Simulation summary

| Compound | Space group | Case | Functional | Remark | Result |
|---|---|---|---|---|---|
| aqueous cleavage of the Ge-Ge bond of Ge(OH)2-Ge on an edge of a ten-atom cage cut from germanium and capped with H, as on a (100) face (a cluster model of germanium) by OH⁻ | - | 3 extra explicit H2O, [etchant] = 1 M, associative pathway | ωB97M-V/SMD//B3LYP-D4 | this method missed its lab check; ωB97M-V's barriers for Ge and SiGe are far above those from measured etch rates | Gibbs free energy of activation ΔG‡ at 25 °C for the greatest climb from the reactants or any previously reached minimum 76.0 kJ mol⁻¹; log₁₀(k_TST/s⁻¹) per bond (25 °C, [etchant] = 1 M) -0.5; Eyring log(k2/M⁻¹ s⁻¹) per bond at 25 °C and infinite dilution -0.5 |
| polar orthorhombic (Pca21) Hf0.5Zr0.5O2 with Ti on 12.5% of the cation sites | - | (001) film at +2% biaxial strain, one quasi-random Hf14Zr14Ti4O64 cell, uniform polarization reversal with the polar and spacer layers swapping roles | r2SCAN+rVV10 | - | mean anion–cation relative displacement 0.428 Å; path-averaged effective charge of an anion -1.86 e |
| T-phase (P4mm) PbTiO3 (001) layer between two grounded Cu (001) contacts | - | thickness 16 cation planes, terminated by TiO2 at the lower and PbO at the upper interface, face-centered cubic copper strained to match the film, abrupt junctions, single domain, P spontaneously reversed to point to the top electrode | r2SCAN+rVV10 | not checked against measurements | average out-of-plane polar cation–anion displacement in the bulk 0.41 Å |
| SiO2/Si0.75Ge0.25(001) strained to Si | - | Si dangling bond (backed by two Si and one Ge, a centre of the Pb family) (charge -1; 0.7 Å into the Si0.75Ge0.25 from the interface; nearest its centre are Si at 0.0 Å, Si at 2.3 Å and Si at 2.3 Å) in a stack | PBEsol on HSE06 geometries | atoms' shifts narrowly missed their lab check; one small model of the interface; the alloy is an ordered stand-in | change in initial-state Si 2p binding energy caused by the defect at one atom 0.0 Å from its centre -1.02 eV; initial-state Si 2p core-electron binding energy shift (ΔCEBE) induced by the defect on one atom lying 2.3 Å from its centre, the lower in value of 2 classes at that radius -0.59 eV; initial-state Si 2p BE shift due to the defect for the atom with the higher of 2 distinct values 2.3 Å from its center -0.50 eV; change in initial-state Ge 2p binding energy caused by the defect at one atom 2.4 Å from its centre -0.51 eV; change in initial-state O 1s binding energy caused by the defect at one atom 3.1 Å from its centre -0.54 eV; initial-state O 1s core-electron binding energy shift (ΔCEBE) induced by the defect on one atom lying 3.5 Å from its centre, the lower in value of 2 classes at that radius -0.52 eV |
| polar orthorhombic (Pca21) HfO2 with Nd on 6.25% of the cation sites and compensating vacancies on 1.56% of the O sites | - | (111) film at 0% biaxial strain, one quasi-random Hf30Nd2O63 cell, uniform polarization reversal with oxygen crossing the cation planes, through Pbcm | r2SCAN+rVV10 | 4f levels left out | transition-state cell volume normalized per cation site 33.15 Å^3; computed bandgap (at the transition state) 3.91 eV |
| W2C | P-31m | K diffusion by exchange with a vacancy, W-site substitutional–vacancy pair, vacancy also on the W site | r²SCAN | - | q_Bader(K) at the transition state 0.58 e; magnetic moment of K at the transition state 0 Bohr magnetons; relaxation volume ΔV_rel at the transition state 7.9 Å^3; minimum K-C distance at the transition state 2.34 Å; minimum K-W distance at the transition state 2.81 Å |
| Si-Ge bond oxidation in an aqueous medium with ClO⁻ as the oxidant (SiGe represented by a SiH(GeH3)(OH)-GeH3 cluster) | - | 3 extra explicit waters, c(etchant) = 1 mol/L, oxidation in one step | ωB97M-V/C-PCM//B3LYP-D4 | this method missed its lab check; the change with temperature is unreliable; only the oxidant's O transfer was searched, and its Cl transfer may be much faster; ωB97M-V's barriers for Ge and SiGe are far above those from measured etch rates | log₁₀(k_TST/s⁻¹) per bond (80 °C, [etchant] = 1 M) 5.8 |
| sublimation Mg2(C8H17N2)4(s) → Mg2(C8H17N2)4(g) (C8H17N2 has SMILES CC[N-]C(C)=NC(C)(C)C) | - | crystalline molecular solid, P21/c, 4 formula units per primitive unit cell, crystallographic disorder removed in the model | PBE0-D4//rev-vdW-DF2 | the same calculation in rev-vdW-DF2 missed its lab check on differences between like compounds | static sublimation energy without vibrational contributions 133.5 kJ mol⁻¹; heat of sublimation at 298 K (approximated as static energy − 2RT) 128.6 kJ mol⁻¹; ΔE_disp (D4 part of the static sublimation energy) 174.6 kJ mol⁻¹ |
| cassiterite (SnO2) | - | Sn-site Ni, charge +1, spin 1/2, about C2v symmetry, nucleus: O with 1 Ni at 1.85 Å and 2 Sn at 2.11 Å, 3.78 Å from the atom with the most spin | r2SCAN on HSE06 geometries | the sign means little, as η is near 1 | eQV_zz/h at the ¹⁷O nucleus 8.16 MHz |
| amorphous phase of In-Ga-Zn-O with 2:3:1 cation stoichiometry | - | In atom (bonded to 5 O and 1 H; to 6 O without the defect; 2.25 Å from the defect) at an O vacancy holding one H (charge +1; as H on metal; the missing O was bonded to 1 In and 2 Ga; nearest metals Ga at 1.8 Å, In at 2.2 Å, Ga at 2.5 Å, Ga at 3.4 Å and Ga at 3.8 Å) | HSE06 on r2SCAN geometries | such values missed their lab check, which had only other elements; a learned potential made the glass | ¹¹⁵In quadrupolar coupling constant C_Q 151 MHz |
| polar orthorhombic (Pca21) HfO2 with Be on 3.12% of the cation sites and compensating vacancies on 1.56% of the O sites | - | (001) film at +2% biaxial strain, one quasi-random Hf31BeO63 cell, uniform polarization reversal with oxygen crossing the cation planes, through Pbcm | r2SCAN+rVV10 | this method missed its lab check; real films switch at far lower fields | intrinsic Ec from the steepest slope of the path (forward) 25.4 MV/cm; intrinsic coercive field for backward switching, from the steepest slope of the energy path 15.6 MV/cm |
| regular Ge-Ge bond plus O near the nitrided-GeO2-on-Ge(001) interface | - | at a depth of 1.1 Å in the Ge from interface 2 | r²SCAN | one site in one model; one charge is only metastable; the defect moves or rebonds away from this site; the same calculation in HSE06 missed its lab check | E(+1/0) − EV, with EV of Ge -1.29 eV |
| bare Ge(100), with buckled dimers (p(2×2)) | - | surface Ge atom (bonded to 3 Ge, and to Zr of the adsorbate; 0.4 Å below the adsorbate-free surface's top heavy atom; one of 2 alike) beside the adsorbed product of the step ZrCl4 → ZrCl3* + Cl*, coverage 0.78 per nm² | r2SCAN ΔSCF on r2SCAN+rVV10 geometries | its lab check passed, but had no case like this; a 3p hole stands in for the 3d one; the product may have lower forms | Ge 3d5/2 binding energy (referenced to the vacuum level of the adsorbate-free surface, calibrated to one measured line) 33.32 eV; Ge 3d5/2 core-level shift with respect to the substrate line -0.48 eV; Ge 3d5/2 BE shift from the substrate line (initial-state part only) -0.50 eV; ΔBE_final(Ge 3d5/2) vs. substrate peak 0.02 eV |
| low-cristobalite SiO2(101) (single-silanol coverage: 4.9 nm⁻²) | - | band of the O-H stretch of OH bonded to Si (one mode per cell) at the reacting site after the step O-SiMe3* + MoO2Cl2 → O-MoO2Cl* + SiMe3Cl (earlier: SiMe3(NMe2) binds at O-H and loses NMe2 as HNMe2), lateral cell size 1.6 nm² | r2SCAN+rVV10 | such values missed their lab check in r2SCAN+rVV10; the product may have lower forms | harmonic frequency 3835 cm⁻¹; anharmonic wavenumber ν̃_anh (Morse approximation) 3650 cm⁻¹; harmonic wavenumber after deuteration (H → D) 2793 cm⁻¹ |
| gas-phase dissociative electron attachment e⁻ + CoCp(CO)(CNMe) → CoCp(CO)⁻ + CNMe | - | CNMe: methyl isocyanide | ωB97M-V//ωB97X-D3(BJ) | not checked against measurements; the double hybrid and the other functionals disagree; spin-contaminated | thermochemical reaction threshold ΔE(0 K) 0.32 eV |
| bare diamond(100), with symmetric dimers (2×1) | - | etch step CF4(g) → CF3 (on 1 C) + F (on 1 C) (CF4 breaking its C-F bond), 1.01 nm² cell | r2SCAN+rVV10 | r2SCAN+rVV10's magnetism here may be an artefact; charges from the smooth valence density | q_Bader(reacting F) at the TS -0.53 e |